Computed values

| compound | space group | case | theory | remark | result |
|---|---|---|---|---|---|
| amorphous 1:4:1 indium-gallium-zinc oxide | - | O atom (bonded to 2 Ga and 1 Zn; to 3 Ga without the defect; 2.97 Å from the defect) at interstitial H (charge -1; as a hydroxyl; nearest metals Ga at 2.5 Å, Ga at 2.5 Å, Ga at 2.7 Å, Ga at 2.9 Å and Zn at 2.9 Å) | r2SCAN | such values missed their lab check; a learned potential made the glass; metals trap two of the electrons, and in HSE06 such forms are almost never as stable as charge +1; includes a lasting rearrangement of the glass | ¹⁷O quadrupolar coupling constant C_Q 6.83 MHz; EFG asymmetry parameter η 0.50 |
| quartz-type germania | - | pair made of a hafnium-for-germanium substitution and the germanium vacancy, lowest-energy structure taken separately for each charge | r2SCAN | the supercell may bias an open shell's anisotropy; depends on the cell's size; not checked against measurements | min eig(P$_{ij}$), elastic dipole tensor, q = -1, E$_{F}$ − E$_{VBM}$ = 0 (positive for expansion) -13.5 eV; middle eigenvalue of the elastic dipole tensor, charge state -1, E$_{F}$ at the valence band maximum (positive for lattice expansion) 0.5 eV; maximum principal elastic dipole, charge -1, E$_{F}$ − E$_{VBM}$ = 0 (positive for expansion) 10.5 eV |
| cubic diamond (carbon) | - | substitutional platinum impurity, total magnetic moment 3 μB for q = -1 and 2 μB for q = -2 | HSE06 | - | (−/2−) defect level above the top of the valence band 5.24 eV; (−/2−) defect level below the bottom of the conduction band 0.05 eV |
| α-cristobalite SiO$_{2}$(101) with a single-silanol density of 4.9 nm⁻² | - | gain peak (mostly the O-H stretch of OH bonded to Hf and Si) in the infrared difference spectrum (after less before, reacting groups only, field normal to the surface, 20 cm-1 line width) of the step O-HfCl2(OH)* + H2O → O-HfCl(OH)2* + HCl (earlier: HfCl4 binds at O-H and loses Cl as HCl, then H2O replaces the grafted group's Cl with OH, releasing HCl), A$_{cell}$ = 1.6 nm² | r²SCAN+rVV10 | not checked against measurements; the product may have lower forms | per-cell gain in infrared absorption intensity, given as that of one equally tall line 4.7 km/mol |
| hexagonal La2O3 | P-3m1 | interstitial Au, in the lowest form on its migration path | r2SCAN | a rival form or path lies close; not checked against measurements | defect relaxation volume in charge state +1 at E$_{F}$ = E$_{VBM}$ 30.5 Å^3; ΔV$_{rel}$ (q = +1, E$_{F}$ = E$_{C}$) 30.8 Å^3 |
| ordered AlSb$_{0.75}$As$_{0.25}$ | P$\bar{4}$3m, #215 | iodine-for-arsenic substitution, ordered phase of the alloy | DD-RSH-CAM | a further charge may be stable | highest thermodynamically stable charge state 2 e; minimum stable charge state 0.00 e |
| ScAl7N8 | Cm | interstitial K, an ordered alloy | r2SCAN | this charge state isn't settled | d$_{NN}$(K–N) at q = +1 2.19 Å; d$_{NN}$(K–N) at q = 0 2.22 Å; d$_{NN}$(K–N) at q = -1 2.33 Å |
| 4H-SiC | P63mc | Cu on Si's site, 4H polytype, hexagonal (h) Si site, charge -2, 1 unpaired electron, no free-carrier scattering, 1e20 defects/cm³, averaged over directions | r²SCAN + T-matrix and Boltzmann transport | this method missed its lab check on dopants that give free carriers; the defect's scattering is probably a little low; leaves out scattering by the defect's spin or reorientation; rough, as its electronic state depends on the k-points; sensitive to a small gap between the defect's levels | lattice thermal conductivity at room temperature with defect scattering from force-constant changes only 183 W/mK |
| uncovered (0001) face of ruthenium | - | band of the C-C stretch of CH3 bonded to C (the 3rd highest in wavenumber of 4 such; one mode per cell) at the reacting site after the step SiH3(NiPr2) → SiH3* + NiPr2*, A$_{cell}$ = 1.0 nm² | rev-vdW-DF2 | such values missed their lab check in r2SCAN+rVV10; the product may have lower forms | band position (harmonic approximation) 823 cm-1 |
| Zn4SeS3 | P-43m | interstitial Ni, an ordered alloy | r²SCAN with HSE06 band edges | a lower state may be missing | highest thermodynamically stable charge state 2 e; minimum stable charge state 0.00 e |
| non-polar orthorhombic (Pbcn) HfO2 with Al on 3.12% of the cation sites and H on 1.56% of the anion sites | - | stress-free, one quasi-random Hf31AlO63H cell | PBEsol | not checked against measurements | total energy relative to the ferroelectric orthorhombic phase (Pca21) 59.3 meV per formula unit |
| amorphous In-Ga-Zn oxide (In:Ga:Zn = 2:3:1) | - | H atom (neighbours Zn at 1.60 Å (which has 3 O), Zn at 1.77 Å (4 O); nearest O at 2.74 and 2.78 Å) at interstitial H (charge -1; as H on metal; nearest metals Zn at 1.6 Å, Zn at 1.8 Å, In at 2.6 Å, Ga at 3.1 Å and Ga at 3.4 Å) | LAK on r²SCAN geometries | such values missed their lab check, which had only other elements; a learned potential made the glass; usually not the lowest form at this charge; includes a lasting rearrangement of the glass | ²H quadrupolar coupling constant (C_Q) 0.055 MHz; EFG asymmetry parameter η 0.66 |
| ordered Mg$_{0.5}$Zn$_{0.5}$O | Pmc2$_{1}$, #26 | iron-for-zinc substitution, ordered phase of the alloy | r²SCAN with HSE06 band edges | less sure for a partly filled d or f shell; the host's gap may be too narrow; this method missed its lab check | (+/0) defect level above the top of the valence band 3.25 eV; (+/0) defect level below the bottom of the conduction band 0.62 eV |
| a-GaZnO (Ga:Zn = 5:1) | - | Ga atom (bonded to 4 O; 2.63 Å from the defect) at interstitial H (charge -1; as a hydroxyl; nearest metals Ga at 2.4 Å, Ga at 2.5 Å, Ga at 2.6 Å, Ga at 3.1 Å and Ga at 3.2 Å) | LAK on r²SCAN geometries | such values missed their lab check; a learned potential made the glass; metals trap two of the electrons; includes a lasting rearrangement of the glass | nuclear quadrupole coupling constant C_Q of ⁷¹Ga 18.4 MHz |
| polar orthorhombic (Pca21) HfO2 with Y on 6.25% of the cation sites and compensating vacancies on 1.56% of the O sites | - | clamped to the polar phase's (111) plane at +2% biaxial strain, in its own lowest orientation, one quasi-random Hf30Y2O63 cell | HSE06 on r²SCAN+rVV10 geometries | not checked against measurements | energy referenced to the polar Pca21 film 0.0 meV per formula unit |
| hydrogen interstitial (H_i) in a-In-Hf-Zn-O with In:Hf:Zn = 3:1:2 | - | simulation cell of 145 atoms, sample ID 3 | DD-PBE0 + transition-state theory with r²SCAN prefactors | a learned potential made the glass; the activation energy is too high, to judge by measurements on In-Ga-Zn oxides | log10 of the defect diffusion coefficient in cm²/s for charge state +1 at 100 °C -18.6; log10 of the defect diffusion coefficient in cm²/s for charge state +1 at 200 °C -15.0; log10 of the defect diffusion coefficient in cm²/s for charge state +1 at 300 °C -12.6; log10 of the defect diffusion coefficient in cm²/s for charge state +1 at 400 °C -11.1 |
| the reaction Co(Me-amd)2* → Co(CH3NC(CH2)NCH3)(Me-amd)* + H* on Si-terminated CoSi2(111) precovered with 6.1 I per nm² | - | 1.49 nm² cell, Me-amd: N,N'-dimethylacetamidinate | rev-vdW-DF2 | this method missed its lab check on clean surfaces' barriers; the surface itself rearranges; the search may have missed a lower arrangement of the layer | transition-state energy relative to the gas-phase reactant 0.89 eV |
| molybdenum disilicide (MoSi$_{2}$) | I4/mmm, #139 | magnesium-for-silicon substitution | r2SCAN | - | Bader charge on Mg 1.58 e; local magnetic moment on Mg 0 μ_B; V$_{rel}$ 4.8 Å^3; minimum Mg-Si distance 2.59 Å; minimum Mg-Mo distance 2.67 Å |
| ZnO:I (P6₃mc) with [I] = 5.9×10²⁰ cm⁻³ (1.39% of O sites) | - | periodically repeated neutral dopants, lattice constants fixed at the undoped r2SCAN values, no SOC | r2SCAN | not checked against measurements | E$_{F}$ − E$_{C}$ 0.868 eV |
| Cu(100) without adsorbates | - | recoil ejection of Cu from the surface, 25° off-normal (outward) kick at a random open azimuth to the topmost Cu with 8 Cu-Cu bonds to the surface, 6.872 eV, one trajectory, 1.01 nm² cell, 0 K | r²SCAN molecular dynamics | may be off, as the trajectory didn't conserve energy well | net potential-energy increase ΔE$_{p}$ after 12.98 fs 0.54 eV; net potential-energy increase ΔE$_{p}$ after 25.57 fs 1.28 eV; net potential-energy increase ΔE$_{p}$ after 38.93 fs 1.91 eV; net potential-energy increase ΔE$_{p}$ after 55.57 fs 2.59 eV; net potential-energy increase ΔE$_{p}$ after 73.52 fs 3.21 eV; net potential-energy increase ΔE$_{p}$ after 92.99 fs 3.73 eV |
| HfZrO4 | Pc | Sc on Hf's site next to a vacancy of O, on the O site with 2 Hf + 1 Zr neighbours at a mean 2.11 Å, net spin 0 μB at charge +1 and 1 μB at charge 0 | HSE06 + one-dimensional multiphonon theory | from an extrapolated curve; near or past the s-wave limit, so it only shows fast capture; such values missed their lab check badly, and real capture can be far faster | direct multiphonon electron capture cross-section at room temperature, charge state +1 5.8e-14 cm²; direct multiphonon electron capture cross-section at 150 K, charge state +1 8e-14 cm²; direct multiphonon electron capture cross-section at 450 K, charge state +1 5.1e-14 cm²; C$_{n}$ (300 K, direct multiphonon capture, defect charge q = +1 before capture) 5.1e-07 cm³/s; E$_{σ}$ for electron capture near 300 K, initial charge state q = +1 -0.01 eV |
| RhSi | Pnma | interstitial Ge | RPBE on r²SCAN geometries | not checked against measurements; it pushes an atom of Si off its site | solution energy of Ge relative to bulk Ge 2.74 eV |
| the reaction Al(C2H5)3* → Al(C2H5)2* + C2H5* on Al/Rh-terminated RhAl(110) precovered with 3.0 PF3 per nm² | - | 1.01 nm² cell | harmonic transition-state theory on rev-vdW-DF2 | this method missed its lab check on clean surfaces' barriers; a bond is so stretched that an adsorbate may be little more than its pieces; the layer rearranges into a higher form than its reference, and a lower one may exist; an adsorbed state may be short-lived; it may split as it lands; may be too fast, as any rise to the separated fragments isn't counted | log10(k$_{f}$/s⁻¹) at 200 °C 10.3; log10(k$_{f}$/s⁻¹) at 300 °C 10.6; log10(k$_{f}$/s⁻¹) at 400 °C 10.9 |
| α-Ga$_{2}$O$_{3}$:Sn (R-3c) with 1.56% of Ga replaced by Sn (6.5 × 10^20 cm^-3) | - | periodically repeated neutral dopants, lattice constants fixed at the undoped r2SCAN values, no SOC | LAK on r²SCAN geometries | the same calculation in HSE06 missed its lab check | Fermi energy measured from the top of the valence band 4.648 eV; electron optical effective mass 0.380 m_e; bare free-carrier plasmon energy 1.53 eV |